r2SCAN meta-GGA gives Hf2Cr4Si5 (Ibam) a ρ × λ (worst axis) of 62.1 ×10⁻¹⁶ Ω m².